Simulation summary

The (100) surface of Ti2NbAl5 (space group I4/mmm) (7.8 Å film) was studied in HISS, where its density of states within about 0.2 eV of the Fermi level equals 0.421 states/eV per atom.

Within r²SCAN+rVV10, the point defect Ru_Al (q = 0) in AlGaPdRu (space group Pmmm) (32-site supercell) is found to have a density of states within about 0.4 eV of the Fermi level of 0.398 states/eV per atom.

Within DFT-HSE06, a (11-20)-oriented surface of PtRh2Ir (space group R-3m) (d_slab = 12.2 Å) is found to have a density of states within about 0.2 eV of the Fermi level of 0.903 states/eV per atom.

Within r²SCAN+rVV10, the (11-20) surface of MoMnGaC (space group P-3m1) (4.4 Å film) is found to have a net magnetic moment of 0.71 μB per atom.

Within SCAN, CuAuK4AsP (space group Cm) (remark: doubtful: it includes the strain energy of another functional's geometry) is found to have a formation energy of -0.55 eV per atom.

A (110)-oriented surface of RhMo2V3 (space group P4/mmm) (d_slab = 8.6 Å) was studied in DFT (LDA), where its work function equals 4.53 eV.

Ti substituting for In (3-fold site) in In3Se4 (space group R-3m) (1 in 12) was studied in r²SCAN+rVV10, where its lattice constant a equals 3.993 Å, its lattice constant c equals 37.97 Å, its mean distance from the doped site to its 3 nearest neighbours equals 2.487 Å and its change in volume per atom equals -0.872 %.

Within HSE12s, A15 SnV3 (space group Pm-3n) is found to have a density of states within about 0.4 eV of the Fermi level of 0.845 states/eV per atom.